First-principles data

PBEsol+DMFT run on Fe5Ga2Si [I4/mmm, #139], biaxially strained by +1.5% in the (001) plane, cell otherwise fixed finished: largest long-lived d-shell local moment in the paramagnetic state = 2.166 μ_B, largest instantaneous d-shell magnetic moment = 2.495 μ_B
PBEsol+DMFT run on Ru2Ir3Ag3 [Pmm2, #25], with the lattice vectors of Ru2Co3Ag3 finished: largest long-lived d-shell local moment in the paramagnetic state = 0.313 μ_B, largest instantaneous d-shell magnetic moment = 1.573 μ_B, mass enhancement factor = 1.169
PBEsol+DMFT run on Ni5Al4Ge [P4/mmm, #123] finished: largest long-lived d-shell local moment in the paramagnetic state = 0.051 μ_B, largest instantaneous d-shell magnetic moment = 0.954 μ_B, mass enhancement factor = 1.156
PBEsol+DMFT run on alpha-NbPd3, biaxial ε∥ = +1.5%, (110) plane finished: largest long-lived d-shell local moment in the paramagnetic state = 0.171 μ_B, largest instantaneous d-shell magnetic moment = 1.778 μ_B, mass enhancement factor = 1.156
PBEsol+DMFT run on Fe6InSb [P4/mmm, #123], biaxial ε∥ = +3.6%, (001) plane finished: largest long-lived d-shell local moment in the paramagnetic state = 2.247 μ_B, largest instantaneous d-shell magnetic moment = 2.559 μ_B
PBEsol+DMFT run on CrV2MoN4 [P-3m1, #164] finished: largest long-lived d-shell local moment in the paramagnetic state = 0.579 μ_B, largest instantaneous d-shell magnetic moment = 1.953 μ_B, mass enhancement factor = 1.441
PBEsol+DMFT run on K3VTe4 [I-43m, #217] finished: largest long-lived d-shell local moment in the paramagnetic state = 0.000 μ_B, largest instantaneous d-shell magnetic moment = 1.798 μ_B
PBEsol+DMFT run on MnFe5Ni [R3m] finished: largest long-lived d-shell local moment in the paramagnetic state = 1.023 μ_B, largest instantaneous d-shell magnetic moment = 2.117 μ_B, mass enhancement factor = 2.071
PBEsol+DMFT run on Fe4PtNi [Cmmm], +1.6% biaxial strain in the (001) plane, other dimensions held finished: largest long-lived d-shell local moment in the paramagnetic state = 2.110 μ_B, largest instantaneous d-shell magnetic moment = 2.548 μ_B
PBEsol+DMFT run on MnCrIr2 [P2/m, #10] finished: largest long-lived d-shell local moment in the paramagnetic state = 0.500 μ_B, largest instantaneous d-shell magnetic moment = 2.145 μ_B, mass enhancement factor = 1.378
PBEsol+DMFT run on Ti3VO8 [Immm], +1.5% biaxial strain in the (100) plane, other dimensions held finished: largest long-lived d-shell local moment in the paramagnetic state = 0.967 μ_B, largest instantaneous d-shell magnetic moment = 1.539 μ_B
PBEsol+DMFT run on MoIr2Co [Cmcm] finished: largest long-lived d-shell local moment in the paramagnetic state = 0.276 μ_B, largest instantaneous d-shell magnetic moment = 1.757 μ_B, mass enhancement factor = 1.249